Calculated properties

[PET-OMat-S (machine-learned potential)] V2Ni in I4/mcm: c44 = 76.13 GPa, VRH Poisson's ratio = 0.340, longitudinal sound velocity v_l (polycrystalline) = 6.412 km/s, isotropic aggregate V_S = 3.156 km/s, Debye temperature Θ_D from the average sound velocity = 450.3 K
[DFT-PBEsol] GeTeF6 in R-3: bulk modulus B = 58 GPa
[r2SCAN+rVV10] C12H4P2Se2 in P-1 (remark: doubtful): m_e* = 1.58 m₀
[mBJ] CoPS in Pmn21: m_h* (harmonic average over directions) = 0.420 m₀, median optical transition energy = 3.837 eV